Simulation summary

crystal, symmetry, case, functional, remark, result
H interstitial at the SiO2/Si0.75Ge0.25(110) interface (Si0.75Ge0.25 strained to Si), -, "0.1 Å into the Si0.75Ge0.25 from interface 2, bonded to 1 O at charge +1, bonded to 1 Si at charge -1", HISS, one site in one model; shallow levels aren't counted; its depth differs with its charge, stable charge with the Fermi level at the VBM of Si0.75Ge0.25 1 e; stable charge with the Fermi level at the CBM of Si0.75Ge0.25 -1 e
alpha-Al2O3, R-3c, "point defect La_Al, 1×10²⁰ cm⁻³ neutral defects, La displaced from the lattice site after relaxation", PBEsol (partly with r2SCAN force constants) + T-matrix and Boltzmann transport, the same calculation in r2SCAN missed its lab check, mean phonon-defect scattering rate from the mass change alone (2 THz) 2.1 ns⁻¹; mean phonon-defect scattering rate from the mass change alone (3 THz) 23 ns⁻¹; mean phonon-defect scattering rate from the mass change alone (4 THz) 280 ns⁻¹; mean phonon-defect scattering rate from the mass change alone (6 THz) 100 ns⁻¹; mean phonon-defect scattering rate from the mass change alone (8 THz) 70 ns⁻¹; mean phonon-defect scattering rate from the mass change alone (12 THz) 39 ns⁻¹
single Cu adatom on a 1-ML pseudomorphic Ag overlayer on Pt(111), -, -, r2SCAN+rVV10, not checked against measurements; the slab's magnetism may be an artefact; the added element's arrangement is assumed, hopping diffusion barrier in the easiest direction 0.080 eV
Au, Fm-3m, "free-standing 0.57 nm diameter [100] nanowire, 6 atoms per repeat", RPBE on rescaled r2SCAN geometries, this method missed its lab check on elements' work functions; partly reconstructed from the ideal cut; may not be converged in k-points, work function 5.20 eV
the reaction CHC(CH)O* → CHCO* + CH* on Ru(10-15), -, -, rev-vdW-DF2, not checked against measurements, reaction energy (each species adsorbed separately) -0.55 eV
clean Mo(110) surface, -, "reaction MoOCl4 → MoOCl3* + Cl* at a full inhibitor layer of ethanol (bound by EtOH → C2H5O* + ½ H2; 5.9 per nm²), less one molecule per cell,, supercell area 1.54 nm², p_gas = 10 Pa", transition-state theory on optB88-vdW//r2SCAN+rVV10, "not checked against measurements; an upper limit; the inhibitors move aside, over an unknown barrier; the reference layer relaxed to a lower form; with estimated vibrations", log10 of the reaction probability per collision (400 °C) 0.0
a-In-Ga-O (cation ratio In:Ga = 1:5), -, "Ga atom (bonded to 4 O; to 5 O without the defect; 3.27 Å from the defect) at an O vacancy (charge +2; the missing O was bonded to 1 In and 3 Ga; nearest metals In at 2.0 Å, Ga at 2.2 Å, Ga at 2.4 Å, Ga at 2.8 Å and Ga at 3.3 Å)", HSE06 on r2SCAN geometries, such values missed their lab check; a learned potential made the glass; includes a lasting rearrangement of the glass, quadrupole coupling C_Q of ⁷¹Ga -22.2 MHz
a-Si3N4, -, "one Ar atom, diffusion bottleneck in one simulation cell, ring of 6 Si + 6 N, center 1.08 Å from the nearest unperturbed host atom, closest contact d(Ar–Si) = 2.13 Å", rev-vdW-DF2 on r2SCAN+rVV10 geometries, not checked against measurements; a learned potential made the glass; bonds of the glass change, "barrier to permeation (highest point of the easiest path through the glass, relative to the free gas) 6.99 eV; barrier to diffusion (highest point of the easiest path through the glass, relative to the lowest site) 5.98 eV"
reaction Rh(MeCp)* + O* → Rh(cyclo[C(CH2)CHCHCHCH])* + OH* on Rh(211), -, -, rev-vdW-DF2, this method puts whole depositions too far uphill, reaction energy (each species adsorbed separately) -0.48 eV
regular Hf–O bond near the interface between amorphous In2O3 and amorphous HfO2 on top of it, -, "1.5 Å into the amorphous HfO2 from interface 2, total charge 0, reaction: among the atoms of Hf-O + H2, a step that breaks In-O, In-O, In-O, In-O, In-O, O-Hf and H-H and forms In-O, In-O, In-O, In-O, In-O, In-O, In-O, O-H and O-H", RPBE, one path at one site in one model; an end point may not be fully relaxed; may include a change elsewhere in the stack; not checked against measurements, energy of the initial state relative to the neutral site alone and H2 in the gas 1.07 eV
"SiOₓ (amorphous, x = 1.75, cell formula Si40O70)", -, one Ar atom, rev-vdW-DF2 on r2SCAN+rVV10 geometries, not checked against measurements; the glass is a bond-switching model, "solution energy at the lowest site (from the free gas, negative if bound, median over 5 cells) -0.25 eV"
Ir(111) with a terrace Br coverage of 3.9 nm⁻², -, "etch step *IrBr + *Br → IrBr2(g) (the Ir is an adatom, and takes Br from the terrace), A = 1.02 nm² per surface cell", RPBE//r2SCAN+rVV10, not checked against measurements; its electronic state is in doubt, activation barrier 0.01 eV; reverse barrier (from the adsorbed products) 0.18 eV
amorphous Ga2O3, -, "Ga atom (bonded to 4 O; to 5 O without the defect; 2.11 Å from the defect) at an O vacancy (charge +2; the missing O was bonded to 3 Ga; nearest metals Ga at 1.9 Å, Ga at 2.1 Å, Ga at 2.3 Å, Ga at 3.0 Å and Ga at 3.1 Å)", HSE06 on r2SCAN geometries, such values missed their lab check; a learned potential made the glass; includes a lasting rearrangement of the glass, quadrupole coupling C_Q of ⁷¹Ga 17.6 MHz
cubic NTi, Fm-3m, "Co diffusing by the vacancy mechanism, occupying the Ti lattice site, associated with a missing Ti atom", optB86b-vdW on r2SCAN geometries, not checked against measurements, solute-vacancy binding energy (positive if they attract) 0.05 eV
"zinc- and silicon-codoped wurtzite AlN, with 8.33% and 8.33% of cation sites occupied, respectively", -, "fully relaxed, single Al40Zn4Si4N48 SQS", LDA, -, static permittivity perpendicular to c (at fixed strain) 8.45; static permittivity along c (at fixed strain) 9.94
Ru(CO)3 + PF3⁺ product channel in the gas-phase dissociation of Ru(CO)3(PF3)⁺, -, -, ωB97M-V//ωB97X-D3(BJ), not checked against measurements, dissociation energy at 0 K 5.83 eV